Computed values

[DFT (r2SCAN)] non-crystalline InGaZnO4, O atom (bonded to 3 Ga and 1 Zn; 2.77 Å from the defect) at an O vacancy (charge 0; the missing O was bonded to 1 In, 2 Ga and 1 Zn; nearest metals In at 1.6 Å, Zn at 2.0 Å, Ga at 2.3 Å, Ga at 2.5 Å and Ga at 2.8 Å) (remark: not checked against measurements; a learned potential made the glass; with the core hole its sign may differ): O 1s binding energy shift in the initial-state approximation, relative to the O mean in the pristine film = 0.26 eV, ΔE_B(O 1s, initial state) with respect to the same site in the defect-free cell = 0.09 eV
[DFT (r2SCAN)] amorphous In-Ga-Zn oxide (In:Ga:Zn = 1:3:2), O atom (bonded to 1 In, 1 Ga and 1 Zn; 3.25 Å from the defect) at interstitial H (charge -1; as H on metal; nearest metals Ga at 1.6 Å, Zn at 2.0 Å, Ga at 2.6 Å, Ga at 2.9 Å and Ga at 3.0 Å) (remark: not checked against measurements; a learned potential made the glass; usually not the lowest form at this charge; without the cell's charged background, about 0.2 eV higher per unit of positive charge; with the core hole its sign may differ): O 1s binding energy shift in the initial-state approximation, relative to the O mean in the pristine film = -0.24 eV, ΔE_B(O 1s, initial state) with respect to the same site in the defect-free cell = -0.13 eV
[DFT (r2SCAN)] amorphous indium gallium oxide with an atomic In:Ga ratio of 1:1, O atom (neighbours Ga at 2.02 Å (which has 5 O), In at 2.17 Å (5 O), In at 2.19 Å (6 O), Ga at 2.27 Å (4 O); 2.37 Å from the defect) at an O vacancy (charge 0; the missing O was bonded to 3 In and 1 Ga; nearest metals Ga at 1.8 Å, In at 1.8 Å, In at 2.2 Å, In at 2.5 Å and Ga at 3.3 Å) (remark: not checked against measurements; a learned potential made the glass; with the core hole its sign may differ): O 1s binding energy shift in the initial-state approximation, relative to the O mean in the pristine film = 0.39 eV, ΔE_B(O 1s, initial state) with respect to the same site in the defect-free cell = 0.57 eV
[DFT (r2SCAN)] amorphous In-Ga-Zn oxide (In:Ga:Zn = 3:2:1), O atom (bonded to 3 In; 1.79 Å from the defect) at interstitial H (charge +1; as a hydroxyl; nearest metals In at 2.5 Å, In at 2.7 Å, In at 2.7 Å, In at 2.9 Å and Ga at 2.9 Å) (remark: not checked against measurements; a learned potential made the glass; without the cell's charged background, about 0.2 eV higher per unit of positive charge; with the core hole its sign may differ): O 1s binding energy shift in the initial-state approximation, relative to the O mean in the pristine film = 0.03 eV, ΔE_B(O 1s, initial state) with respect to the same site in the defect-free cell = 0.18 eV
[DFT (r2SCAN)] a-In–Ga–Zn–O with cation ratio In:Ga:Zn = 2:1:2, O atom (bonded to 2 In and 2 Zn; 2.70 Å from the defect) at an O vacancy holding one H (charge +1; as H on metal; the missing O was bonded to 3 In; nearest metals In at 2.1 Å, In at 2.1 Å, In at 2.6 Å, In at 3.3 Å and Zn at 3.5 Å) (remark: not checked against measurements; a learned potential made the glass; without the cell's charged background, about 0.2 eV higher per unit of positive charge; with the core hole its sign may differ): O 1s binding energy shift in the initial-state approximation, relative to the O mean in the pristine film = 0.35 eV, ΔE_B(O 1s, initial state) with respect to the same site in the defect-free cell = 0.23 eV
[DFT (r2SCAN)] amorphous In-Ga-Zn oxide (In:Ga:Zn = 1:3:6), O atom (bonded to 2 Ga and 1 Zn; to 2 Ga and 2 Zn without the defect; 2.87 Å from the defect) at an O vacancy holding one H (charge -1; as H on metal; the missing O was bonded to 1 In, 1 Ga and 1 Zn; nearest metals Ga at 2.1 Å, Zn at 2.3 Å, Zn at 3.1 Å, In at 3.4 Å and Zn at 3.5 Å) (remark: not checked against measurements; a learned potential made the glass; it may ionize in a larger cell; metals trap two of the electrons, and in HSE06 such forms are almost never as stable as charge +1; without the cell's charged background, about 0.2 eV higher per unit of positive charge; with the core hole its sign may differ): O 1s binding energy shift in the initial-state approximation, relative to the O mean in the pristine film = 0.05 eV, ΔE_B(O 1s, initial state) with respect to the same site in the defect-free cell = -0.41 eV
[DFT (r2SCAN)] amorphous gallium zinc oxide with an atomic Ga:Zn ratio of 1:5, O atom (of a hydroxyl; neighbours Zn at 1.97 Å (which has 4 O), Zn at 2.05 Å (4 O), Zn at 2.06 Å (4 O); H at 0.980 Å; 0.98 Å from the defect) at interstitial H (charge -1; as a hydroxyl; nearest metals Zn at 2.5 Å, Zn at 2.6 Å, Zn at 2.7 Å, Zn at 3.0 Å and Zn at 3.0 Å) (remark: not checked against measurements; a learned potential made the glass; it may ionize in a larger cell; metals trap two of the electrons, and in HSE06 such forms are almost never as stable as charge +1; without the cell's charged background, about 0.2 eV higher per unit of positive charge; with the core hole its sign may differ): O 1s binding energy shift in the initial-state approximation, relative to the O mean in the pristine film = 0.81 eV, ΔE_B(O 1s, initial state) with respect to the same site in the defect-free cell = 1.07 eV
[DFT (r2SCAN)] amorphous indium zinc oxide with an atomic In:Zn ratio of 1:1, O atom (bonded to 4 Zn; 3.41 Å from the defect) at interstitial H (charge +1; as a hydroxyl; nearest metals Zn at 2.4 Å, In at 2.5 Å, Zn at 2.6 Å, In at 2.6 Å and In at 2.7 Å) (remark: not checked against measurements; a learned potential made the glass; without the cell's charged background, about 0.2 eV higher per unit of positive charge; with the core hole its sign may differ): O 1s binding energy shift in the initial-state approximation, relative to the O mean in the pristine film = 0.27 eV, ΔE_B(O 1s, initial state) with respect to the same site in the defect-free cell = -0.05 eV